First-principles data

Crystal; Space group; Case; Method; Rigid separation energy in the large-separation limit [J/m²]
Co1 Si2; Fm-3m; (111) cleavage through a layer of substitutional Mn on Co sites, fluorite-type structure, 2.05 Mn per nm² or 1 per 4 primitive cells of the plane, neutral cell, cut between atomic planes 1.53 Å apart, with Si outermost on both sides; r2SCAN; 3.374